r²SCAN+rVV10 run on Cs3 Se6 U2 Y1 [C2/m] finished: VB1–VB2 splitting in the spin channel of the VBM = 0.00 eV
r2SCAN run on Eu2 Mg1 O6 Ta1 [P21/c] finished: volume per atom = 12 Å^3/atom
r2SCAN run on Sc3HfZr4 [Pmm2] finished: enthalpy of formation = 0.0 eV atom⁻¹
r2SCAN run on TiCrSi [Pnma] (remark: With all its spins parallel, the crystal lies 31 meV per spin above this order in r2SCAN, which is far less than in the model. So its spins don't follow the model, and none of these values can be relied on) finished: antiferromagnetic ordering temperature = 1210 K, mean-field estimate of the ordering temperature = 1720 K, Curie-Weiss temperature θ_CW = -1410 K, energy span of the magnon dispersion = 634 meV, maximum spin wave speed c_max = 200 km/s